At the HISS level, PdPtTe4(110) surface (C2/m) (film thickness 4.0 Å) shows an electronic density of states near the Fermi level (within about 0.2 eV) of 0.533 states/eV per atom.

At the HSE06 level, C2CaCoFe(100) surface (I-4m2) (film thickness 10.2 Å) shows an electronic density of states near the Fermi level (within about 0.2 eV) of 0.297 states/eV per atom.

According to HISS, CuGaNiRh(110) surface (F-43m) (film thickness 10.2 Å) has an electronic density of states near the Fermi level (within about 0.2 eV) of 0.244 states/eV per atom.

According to LDA, Cr4Ni(010) surface (Fmmm) (film thickness 7.7 Å) has an electronic density of states near the Fermi level (within about 0.2 eV) of 1.179 states/eV per atom.

At the r2SCAN level, GaLa2NiSi2(010) surface (Imm2) (film thickness 4.2 Å) shows an electronic density of states near the Fermi level (within about 0.2 eV) of 0.625 states/eV per atom.

According to BEEF-vdW, La2Sc(10-10) surface (R32) (film thickness 7.1 Å) has an electronic density of states near the Fermi level (within about 0.2 eV) of 1.907 states/eV per atom.

At the r2SCAN level, a (001)-oriented surface of chromium tetraphosphide (CrP4) (C2/c) (film thickness 10.6 Å) (remark: doubtful) shows an electronic density of states near the Fermi level (within about 0.2 eV) of 0.191 states/eV per atom, a near-EF spin polarization of 76.93 % and a highest spin magnetic moment among all atomic sites of 2.763 μB.

At the PBEsol level, a (110) film of Ga2PdRu (thickness of about 9 Å, with substitution of the outermost Ga by In) shows an electronic density of states near the Fermi level (within about 0.2 eV) of 0.561 states/eV per atom.

According to HSE06, the (110) surface of Pt3PdNi4 (P4mm) (7.6 Å film) (remark: doubtful: the cells may be in different spin or electronic states, so their differences needn't come from the stated change) has an electronic density of states near the Fermi level (within about 0.2 eV) of 0.309 states/eV per atom, a near-EF spin polarization of -14.43 % and a highest spin magnetic moment among all atomic sites of 1.388 μB.

At the BLYP level, the (10-10) surface of CrIr2 (P-62m) (6.2 Å film) shows an electronic density of states near the Fermi level (within about 0.2 eV) of 1.308 states/eV per atom, a near-EF spin polarization of 18.63 % and a highest spin magnetic moment among all atomic sites of 2.287 μB.

According to HSE12s+SOC, the (110) surface of Hf2VC3 (I4/mmm) (4.5 Å film) has an electronic density of states near the Fermi level (within about 0.2 eV) of 0.253 states/eV per atom.

At the r2SCAN level, the (10-11) surface of Cr2Pd2C (R-3m) (4.8 Å film) (remark: doubtful) shows an electronic density of states near the Fermi level (within about 0.2 eV) of 0.622 states/eV per atom, a near-EF spin polarization of 11.90 % and a highest spin magnetic moment among all atomic sites of 2.700 μB.

According to r2SCAN, AgPt2Zn2(100) surface (P4/mbm) (film thickness 3.7 Å) has an electronic density of states near the Fermi level (within about 0.2 eV) of 0.342 states/eV per atom.

At the LDA level, the (110) surface of LaPtAuGa2 (P4/nmm) (8.7 Å film) (remark: doubtful) shows an electronic density of states near the Fermi level (within about 0.2 eV) of 0.645 states/eV per atom.

According to r2SCAN, BaCuSn2(001) surface (Cmcm) (film thickness 9.2 Å) has an electronic density of states near the Fermi level (within about 0.2 eV) of 0.524 states/eV per atom.

According to HSE06, a (11-20) film of Au2InSn (ca. 8 Å thick, in the ordered crystal's own setting, outermost In sites occupied by Bi) has an electronic density of states near the Fermi level (within about 0.2 eV) of 0.357 states/eV per atom.

According to PBEsol, Ag2SrZn(11-20) surface (R3m) (film thickness 9.1 Å) has an electronic density of states near the Fermi level (within about 0.2 eV) of 0.413 states/eV per atom.

According to PBEsol, F6KRh(11-20) surface (R-3) (film thickness 3.7 Å) has an electronic density of states near the Fermi level (within about 0.2 eV) of 0.952 states/eV per atom, a near-EF spin polarization of -100 % and a highest spin magnetic moment among all atomic sites of 1.036 μB.

According to r²SCAN-L, AsLaORu (P4/nmm) has an electronic density of states near the Fermi level (within about 0.2 eV) of 0.273 states/eV per atom.

At the mBEEF level, Pd3Pt(100) surface (I4/mmm) (film thickness 7.8 Å) shows an electronic density of states near the Fermi level (within about 0.2 eV) of 1.720 states/eV per atom.

At the HSE12 level, Au4CaCd2(100) surface (I4/mmm) (film thickness 10.6 Å) (remark: doubtful) shows an electronic density of states near the Fermi level (within about 0.2 eV) of 0.316 states/eV per atom.

At the r2SCAN level, a (010) film of AgAu2GeSr (~9 Å thick ({100} of the parent tetragonal lattice), outermost Ge replaced by Sn) shows an electronic density of states near the Fermi level (within about 0.2 eV) of 0.466 states/eV per atom.

At the HSE06 level, Cu3Ga2Pd4(10-10) surface (P-3m1) (film thickness 14.5 Å) shows an electronic density of states near the Fermi level (within about 0.2 eV) of 0.214 states/eV per atom.

According to HSE06, a (100)-oriented surface of ditantalum silicide (Ta2Si) (I4/mcm) (film thickness 15.3 Å) has an electronic density of states near the Fermi level (within about 0.2 eV) of 0.528 states/eV per atom.